Calculated properties

With HISS, we obtain for low-density amorphous InGaZnO4 (4.75 g/cm³) with one O atom replaced by Cl (O site coordinated by one Ga (1.88 Å), one Zn (2.01 Å) and two In (2.26, 2.45 Å) in the pristine host) (remark: a learned potential made the glass; not checked against measurements; one site in one model) a transition level below conduction band (+1/-1) of 0.27 eV.